DFT results

Calculations on tetragonal La-Ga-Al compound LaGa$_{2}$Al$_{2}$ (space group I4/mmm, tetragonal) with DFT-r2SCAN yield a density of states N(E) averaged over approximately E$_{F}$ ± 0.2 eV of 0.417 states/eV per atom, a polarization-averaged intraband plasma energy of 5.229 eV, an intraband plasma frequency ω$_{p}$ (E ∥ ab) of 4.824 eV, an ω$_{p}$ ∥ c of 5.957 eV, an orientationally averaged ρλ figure of merit of 13.26 10⁻¹⁶ Ω m² and a ρλ perpendicular to the c-axis of 15.41 10⁻¹⁶ Ω m². Calculations on tetragonal Sc-Au-In compound Sc$_{2}$AuIn (space group P4/mmm, tetragonal) (external pressure of 0.5 GPa) with DFT-HSE06 yield a calculated band-gap energy of 0.0 eV. With HSE12s, we obtain for FeB (space group Cmcm) (+6.75% shear strain between [100] and [001]) (remark: doubtful) a minimum optical phonon frequency ω$_{min}$ at the Γ point (imaginary modes negative) of -249.7 cm-1. With HISS, we obtain for hexagonal Hf-Zr compound HfZr$_{2}$ (space group P$\bar{6}$2m, hexagonal) a calculated band-gap energy of 0.0 eV. As measured, HfZr2 (phase not stated) has a band gap of 0 eV (a metal, no gap).